Formula, Case, Functional, Remark, Energy of the desorbed gaseous product relative to its adsorbed state [eV]
α-cristobalite SiO2(101) with 2.4 OSiMe3 and 2.4 OH per nm², "etch step (*O)Si(CH3)3 + HF(g) → (*O)SiF(CH3)2 + CH4(g) (HF replacing CH3), 1.63 nm² cell", rev-vdW-DF2//r2SCAN+rVV10, not checked against measurements; a better way to the gas may need less, 0.16